Calculations on aniline adsorbed on hydroxylated tetragonal SrTiO3(001), SrO-ended, with 3.3 OH that bridge two Sr and 3.3 lattice OH per nm² (coverage 0.83 per nm², intact) with r2SCAN+rVV10 (remark: the real surface's reconstruction is left out; the surface is metastable, as it has a lower form; a bond of the surface opens) yield a shortest bond from adsorbate N to surface Sr of 2.85 Å, a shortest N-H···O hydrogen bond length, from adsorbate H to acceptor O of 1.98 Å, a largest-magnitude change in N-H bond length on adsorption (signed) of 0.021 Å and a largest-magnitude change in C-N bond length on adsorption (signed) of 0.014 Å.